| formula | space group | system | method | work function [eV] |
|---|---|---|---|---|
| cubic indium bismuthide | F-43m, cubic | (110) slab, film thickness 19.4 Å | r²SCAN | 4.26 |
| hexagonal MgReN2 | P63/mmc, hexagonal | (11-20) slab, film thickness 4.3 Å | PBEsol | 4.21 |